First-principles data

With HSE06+D3, we obtain for CClF3 in Cmc21 a magnetic moment per atom of 0.00 Bohr magnetons per atom.
Calculations on In3AlP4 in P-43m with r2SCAN+rVV10 yield a theoretical Kane energy parameter of the lowest vertical band-to-band transition of 13.02 eV.
Calculations on Sc4ZrN4 in R-3m (spin-orbit: if heavy) with linear response in r2SCAN yield a λep of 0.43.
Calculations on the (1 1 -1) surface plane of arsenopyrite (FeAsS) (NM calculation) with r2SCAN+rVV10 yield a specific surface energy of 1.80 J m-2.
With Boltzmann equation in r2SCAN, with Li's mass set to 1, we obtain for Li4Sr2MgSi2N6 in C2/m (temperature: 300, mass of: Li, mass: 1.0) a κl,avg (300 K, BTE, r2SCAN, mass of one element modified) of 5.20 W m-1 K-1, a r2SCAN Boltzmann-transport lattice thermal conductivity κl along the best-conducting direction at room temperature after mass substitution on one element of 7.07 W m-1 K-1, a κ_lat along the lowest-conductivity axis (T = 300 K, BTE, r²SCAN, mass of one atomic species changed) of 4.27 W m-1 K-1, a r2SCAN-BTE phonon thermal conductivity anisotropy factor (highest/lowest direction) at room temperature after changing the atomic mass of one element of 1.66, an orientationally averaged lattice thermal conductivity κl at room temperature with monoisotopic elements and mass substitution on one species (Peierls–Boltzmann equation, r2SCAN) of 5.25 W m-1 K-1 and a mean relative phonon linewidth at room temperature (BTE, r2SCAN, one element's mass changed) of 3.20 %.
Calculations on the (0 1 -1) surface plane of SrMgV(PO4)2 in P-1 with r2SCAN+U yield an E_vac − E_VBM of 4.25 eV.
With DFT (r2SCAN), we obtain for Sc8C4N in R-3m a cell volume per atom of 15.8 A^3/atom.
With hybrid DFT (HSE06), we obtain for Li2Mg3Si2 in R3m a theoretical direct band gap of 1.16 eV.
Calculations on stannite-type Cu2ZnGeS4 (temperature: 300, bands: hse06, carriers: electrons, doping: 19) with derived from AMSET without the carriers' screening of phonons (r2SCAN's bands fitted to HSE06's, with spin-orbit coupling), and from the phonons' Boltzmann equation (r2SCAN) yield a maximum n-type thermoelectric figure of merit at room temperature using the computed κL of 0.0145.
Calculations on CrB-type NiB with DFT (r2SCAN) yield an electrical resistivity of a square nanowire 8 nm wide at room temperature (r2SCAN, with any SOC correction) of 20.6 micro-ohm cm, a Drude relaxation time at room temperature (r2SCAN, with any spin-orbit correction) of 19.5 fs, a ρph(77 K) from Ziman's formula (r2SCAN, with any SOC correction) of 0.83 micro-ohm cm, a plasma frequency (r2SCAN, with any SOC correction) of 5.11 eV, a r2SCAN phonon-limited temperature coefficient of resistivity α at room temperature with any correction for spin-orbit coupling of 0.436 % per K and a maximum-to-minimum directional resistivity ratio of 1.43.
With Boltzmann equation in r2SCAN+U, with Sn's mass set to 40, we obtain for TiSn2O4 in P42/mbc (temperature: 300, mass of: Sn, mass: 40.0) a coherence fraction κC/κL at room temperature (r2SCAN+U, BTE, one element's mass changed) of 11.22 %, a proportion of heat-carrying phonon scattering caused by 4-phonon interactions at room temperature (Peierls-Boltzmann equation, r2SCAN with a Hubbard U correction, one element assigned a different mass) of 10.2 %, a phonon MFP at 50% κL accumulation at room temperature from the r2SCAN+U BTE with the atomic mass of one element modified of 47.4 nm, an a-axis phonon thermal conductivity κph at room temperature (Boltzmann transport, r2SCAN with Hubbard U, one element's mass artificially changed) of 3.95 W m-1 K-1, a κph along b (300 K, Peierls–Boltzmann equation, r²SCAN+U, mass substitution on one element) of 3.95 W m-1 K-1 and a lattice thermal conductivity along the c axis at room temperature (BTE, r2SCAN+U, one element's mass altered) of 8.30 W m-1 K-1.
Calculations on LiZn2GaSe4 in I-42m with hybrid DFT (HSE06) yield a theoretical direct band gap of 2.75 eV.
With r2SCAN's bands fitted to HSE06's (without spin-orbit coupling), we obtain for Bi2TeS2 in R-3m (temperature: 600, bands: hse06, carriers: electrons, doping: 19) an electronic gap of the bands employed (HSE06 hybrid functional) of 1.73 eV.
With hybrid DFT (HSE06), we obtain for Cu2GeTeS2 in Imm2 a magnetic moment per atom of 0.00 Bohr magnetons per atom.
With r2SCAN+rVV10, we obtain for the (1 0 0) surface plane of Hg2Cd2ZnTe5 in C2 an E_vac − E_VBM of 5.16 eV.
Calculations on CuAl2O4 in I41/amd with r2SCAN+U yield a crystallographic density Dx of 4.61 g/cm3 and an E_compound − E_competing phases of 42 meV per atom. In the lab, CuAl2O4 (spinel, Fd-3m) shows a density of 4.625 g/cm³ (X-ray density).
With DFT (r2SCAN), we obtain for Ba2TiO4 in P21/c a crystallographic density Dx of 5.16 g/cm3, an E_compound − E_competing phases of -21 meV per atom and an atomization energy per atom of 6.16 eV/atom. When it is measured, the density is 5.3 g/cm³ (pycnometric).
Calculations on CaAg2O4 in I41/a with r2SCAN+rVV10 yield a cell volume per atom of 12.5 A^3/atom.
Calculations on CoPd3 in Pm-3m with G0W0 from PBEsol yield an electron lifetime at 2 eV (G0W0 on PBEsol) of 3.2 fs, an electron inelastic mean free path at 2 eV (G0W0 on top of PBEsol) of 3.5 nm, an electron inelastic mean free path at 5 eV (G0W0 on top of PBEsol) of 2.0 nm, a hole lifetime at 2 eV (G0W0 on PBEsol) of 1.9 fs, a hole inelastic mean free path at 2 eV (G0W0 on top of PBEsol) of 0.6 nm and a PBEsol-based G₀W₀ electron inelastic mean free path ratio (majority over minority spin) at 2 eV of 4.9.
With DFT (r2SCAN), we obtain for behierite (TaBO4) a crystallographic density Dx of 8.00 g/cm3, an E_compound − E_competing phases of -64 meV per atom and an atomization energy per atom of 7.14 eV/atom. Experimentally, it has a density of 7.86 g/cm³ (behierite).
With HSEsol, we obtain for CdSnGeAsP in P1 a theoretical E_gap of 0.00 eV.
With DFT (r2SCAN), we obtain for HfCu6Al6 in Immm a rigidity modulus of 86 GPa and an E of 214 GPa.
Calculations on CaAl2Ge2 in P-3m1 with DFT (r2SCAN) yield a current spin polarization (I_maj − I_min)/(I_maj + I_min) of 0.00 %, a min. plasma freq. over all directions of 0.56 eV, a ħω_p (largest principal component) of 1.03 eV, a resistivity–mean free path product of 225.7 10⁻¹⁶ Ω m², a minimum ρλ over the transport axes of 178.2 10⁻¹⁶ Ω m² and a worst-axis ρλ product of 483.1 10⁻¹⁶ Ω m².
Calculations on CaBiO3 in R3 with phonons at Γ and the response to a field (r2SCAN) yield a zero-frequency dielectric constant ε(0) given to AMSET of 21.8 and an effective polar-mode energy Epo of 55 meV.